Calculated properties

optB88-vdW gives the Cs$_2$CuAuCl$_6$(100) surface in I4/mmm, tetragonal (t$_{film}$ = 7.1 Å) (remark: doubtful: it includes the strain energy of another functional's geometry) a specific surface energy of 0.26 J m⁻².